a-Ga-Zn-O (cation ratio Ga:Zn = 1:5), Zn atom (neighbours O at 1.92, 1.96, 2.00 and 2.08 Å; nearest metal Zn at 2.99 Å), melt-quench model no. 6, without defects by HSE06 ΔSCF on r2SCAN geometries (remark: not checked against measurements; a learned potential made the glass) -> Zn 2p core-level shift (CLS) from the mean Zn binding energy in the pristine film -0.17 eV
a-Ga-Zn-O (cation ratio Ga:Zn = 1:2), Zn atom (with a share of the trapped electrons; neighbours O at 2.00, 2.18 and 2.19 Å; nearest metal Ga at 2.52 Å; 1.5 Å from the defect) at an O vacancy (charge 0; the missing O was bonded to 2 Ga and 1 Zn; nearest metals Zn at 1.5 Å, Ga at 1.9 Å, Ga at 2.4 Å, Zn at 3.2 Å and Zn at 3.4 Å) by r2SCAN ΔSCF (remark: not checked against measurements; a learned potential made the glass) -> Zn 2p core-level shift (CLS) from the mean Zn binding energy in the pristine film 0.53 eV
a-In-Zn-O (cation ratio In:Zn = 1:5), Zn atom (neighbours O at 1.95, 1.95 and 2.02 Å; H at 1.68 Å; nearest metal Zn at 3.02 Å; 1.68 Å from the defect) at an O vacancy holding two H (charge 0; as two H on metals; the missing O was bonded to 2 In and 2 Zn; nearest metals Zn at 1.9 Å, In at 2.2 Å, In at 2.5 Å, Zn at 2.7 Å and Zn at 3.6 Å) by HSE06 ΔSCF on r2SCAN geometries (remark: not checked against measurements; a learned potential made the glass) -> Zn 2p core-level shift (CLS) from the mean Zn binding energy in the pristine film 0.10 eV
In-Ga-Zn oxide (amorphous, 1:3:6 metal atomic ratio), Zn atom (neighbours O at 1.95, 1.97 and 2.12 Å; H at 1.57 Å; nearest metal Zn at 2.79 Å; 1.57 Å from the defect) at interstitial H (charge -1; as H on metal; nearest metals Zn at 1.6 Å, Zn at 1.9 Å, Zn at 2.7 Å, Ga at 2.9 Å and Zn at 3.3 Å) by LAK ΔSCF on r2SCAN geometries (remark: not checked against measurements; a learned potential made the glass; usually not the lowest form at this charge; includes a lasting rearrangement of the glass; without the cell's charged background, about 0.2 eV higher per unit of positive charge) -> Zn 2p core-level shift (CLS) from the mean Zn binding energy in the pristine film 0.08 eV
amorphous Ga-Zn oxide (Ga:Zn = 1:1), Zn atom (neighbours O at 1.88, 1.89 and 1.90 Å; nearest metal Zn at 2.80 Å; 2.51 Å from the defect) at an O vacancy (charge +2; the missing O was bonded to 2 Ga and 1 Zn; nearest metals Zn at 2.5 Å, Ga at 2.9 Å, Ga at 2.9 Å, Zn at 2.9 Å and Ga at 3.1 Å) by HSE06 ΔSCF on r2SCAN geometries (remark: not checked against measurements; a learned potential made the glass; includes a lasting rearrangement of the glass; without the cell's charged background, about 0.2 eV higher per unit of positive charge) -> Zn 2p core-level shift (CLS) from the mean Zn binding energy in the pristine film 0.96 eV
amorphous In-Ga-Zn oxide (In:Ga:Zn = 2:1:3), Zn atom (neighbours O at 1.93, 1.96, 2.05 and 2.08 Å; nearest metal Zn at 2.94 Å), defect-free, quenched sample 7 by LAK ΔSCF on r2SCAN geometries (remark: not checked against measurements; a learned potential made the glass) -> Zn 2p core-level shift (CLS) from the mean Zn binding energy in the pristine film 0.06 eV
a-Ga-Zn-O (cation ratio Ga:Zn = 2:1), Zn atom (with a share of the trapped electrons; neighbours O at 1.89, 1.98 and 2.48 Å; nearest metal Ga at 2.30 Å; 4.29 Å from the defect) at an O vacancy holding one H (charge -1; as H on metal; the missing O was bonded to 3 Ga; nearest metals Ga at 1.5 Å, Ga at 2.0 Å, Zn at 2.7 Å, Ga at 2.8 Å and Zn at 3.4 Å) by LAK ΔSCF on r2SCAN geometries (remark: not checked against measurements; a learned potential made the glass; metals trap two of the electrons; without the cell's charged background, about 0.2 eV higher per unit of positive charge) -> Zn 2p core-level shift (CLS) from the mean Zn binding energy in the pristine film -0.47 eV
amorphous InGaZnO4 capped with amorphous SiO2 (model no. 2), Zn atom (bonded to 3 O at 1.90 to 2.11 Å and 1 N at 1.96 Å; bonded to the added N; 1.3 Å into the amorphous InGaZnO4 from the interface) at an O vacancy with added N (charge +1; 2.2 Å into the amorphous InGaZnO4 from the interface) in a stack by r2SCAN ΔSCF on HSE06 geometries (remark: atoms' shifts narrowly missed their lab check; one small model of the interface; includes a wider rearrangement of the stack; atoms move off their sites) -> Zn 2p binding energy shift with respect to the same atom without the defect 0.15 eV